Calculated properties

With PBE0-D3(BJ)//ωB97X-D3(BJ), we obtain for the reactant complex of the gas-phase protolysis WBr5 + PH3 → W(PH2)Br4 + HBr (doublet) (remark: not checked against measurements; strong spin-orbit coupling is left out) a 298 K enthalpy referenced to the isolated reactants of -83.8 kJ mol⁻¹.